DFT results

r2SCAN+rVV10 gives layered hexagonal (held flat) AlN with Er on 25% of the cation sites (stress-free, one quasi-random Al36Er12N48 cell) an average QTAIM atomic charge of Al of 2.50 e, an average QTAIM atomic charge of Er of 1.89 e and an average QTAIM atomic charge of N of -2.35 e.